Calculated properties

At the LDA level, In1 N1 Ti3 (Pm3̄m) (uniaxial [001] strain of -0.8%) shows a ΔE vs. the undeformed cell of -0.123 meV atom⁻¹ and a uniaxial stress (+ tensile, − compressive) of -0.246 GPa.
At the HSE06+D3 level, Cl2 F1 La1 (P6₃/mmc) (-1.6% biaxial strain parallel to (0001)) shows a ΔE vs. the undeformed cell of 6.732 meV atom⁻¹ and a ⟨σ_∥⟩ (tension positive) of -2.680 GPa.
At the SCAN+rVV10 level, tetragonal SrHfO3 (I4/mcm) (+1.5% uniaxial strain along [110]) shows a ΔE vs. the undeformed cell of 2.524 meV atom⁻¹ and a uniaxial stress (+ tensile, − compressive) of 4.178 GPa.
At the MEAM (force field) level, L12 TiPt₃ (+1% axial strain along [001] at fixed cross-section) shows a ΔE vs. the undeformed cell of 1.543 meV atom⁻¹ and a uniaxial stress (+ tensile, − compressive) of 3.198 GPa.
According to GGA-PBEsol, Bi1 F1 Sr1 Zn1 (P4/nmm) (+1.5% biaxial strain parallel to (001)) has a ΔE vs. the undeformed cell of 2.472 meV atom⁻¹ and a ⟨σ_∥⟩ (tension positive) of 1.168 GPa.
At the r²SCAN level, Ca2 Ga2 O5 (Ima2) (+2% biaxial strain parallel to (001)) shows a ΔE vs. the undeformed cell of 8.205 meV atom⁻¹ and a ⟨σ_∥⟩ (tension positive) of 5.510 GPa.
According to GGA-PBEsol, dolomite CaMgC₂O₆ (uniaxial [112̄0] strain of +0.8%) has a ΔE vs. the undeformed cell of 0.301 meV atom⁻¹ and a uniaxial stress (+ tensile, − compressive) of 1.115 GPa.
According to rVV10, C₁₀H₈Br₂F₂Sb₂Pt (P1̄) (+1% biaxial strain parallel to (100)) has a ΔE vs. the undeformed cell of 0.235 meV atom⁻¹ and a ⟨σ_∥⟩ (tension positive) of 0.277 GPa.